Calculated properties

ordered Hf₀.₅Ti₀.₅Ge [P4/mmm, #123] was studied in r2SCAN, where its B0 equals 117 GPa.
Within WC, Heusler YCu₂In is found to have a density of electronic states g(E) within roughly 0.2 eV on either side of the Fermi level of 0.344 states/eV per atom and a Fermi velocity averaged over the Fermi surface of 6.773 10⁵ m/s.
Within r²SCAN+D4, B2PSb [R3m] (+1.5% uniaxial strain along [0001]) is found to have a theoretical E_gap of 0.43 eV.
ordered Cd₀.₅Zn₀.₅S [P4̄m2, #115] was studied in PET-OMat-S (machine-learned potential), where its formation enthalpy equals -0.72 eV/atom.
CuAu-ordered In₀.₅Ga₀.₅Sb was studied in PET-OMAD-S (machine-learned potential), where its V/N equals 31.5 Å3/atom.
Experimentally, CsH (Fm-3m) has a band gap of 4.4 eV (at zero pressure). Within PBE, rock-salt CsH [Fm-3m] is found to have a theoretical direct band gap of 2.360 eV.
zinc silicon nitride [P3m1, #156] ((0001) plane strained biaxially by +1%) was studied in PBEsol, where its aggregate compressional wave velocity VP equals 7.915 km s⁻¹, its transverse sound velocity vt of the polycrystalline aggregate equals 4.410 km s⁻¹ and its elastic-constant Debye temperature TD equals 665.9 K.
Within CHGNet 0.3.0 (machine-learned potential), ordered Sc₀.₅Al₀.₅N [P4/mmm, #123] (-1.5% strain applied along the [110] axis) is found to have an energy difference ΔE with respect to the unstrained lattice of 1.306 meV/atom and a σ (uniaxial, tension positive) of -2.957 GPa.